| compound | symmetry | system | method | remark | result |
|---|---|---|---|---|---|
| BeMgSe2 | I-42d | Mg monovacancy (VMg) | r2SCAN with HSE06 band edges | further charges may be stable | spectral width of the emission at T = 300 K (e⁻ capture, initial q = -1) 0.41 eV |
| tetragonal ZrSrO3 | - | O monovacancy (VO), Wyck. 4a, frac. coords. 0 0 0.25 | r2SCAN with HSE06 band edges | further charges may be stable; The perfect crystal gains by a distortion that a defect or a carrier set off in another calculation, so it is probably unstable at 0 K, and these numbers are for the undistorted form | double donor level (+2/+1) above E_v 3.68 eV; double donor level (+2/+1) below E_c 1.55 eV; donor level (+1/0) above E_v 4.32 eV; donor ionization energy (+1/0) 0.91 eV |